Simulation summary

diamond cubic silicon, silver at a substitutional site (Ag_Si), charge 0, spin 1/2, about Cs symmetry, nucleus: Ag with 4 Si at 2.45 to 2.48 Å, part of the defect, 2.47 Å from the atom with the most spin / PBEsol on HSE06 geometries (remark: not the lowest state that a search found; not HSE06's ground state; may be spin-contaminated; sensitive to the k-mesh) / net spin on the atom (in its Voronoi cell): 0.135 electrons